{"formula": "Ba8P4SO", "sg": "C2/m, no. 12", "xc": "HISS+SOC", "remark": "doubtful: the cell and its end members may not have kept one structure", "E_mix (ref. Ba4P2O and Ba4P2S, both Cmce) [meV per atom]": 8.309}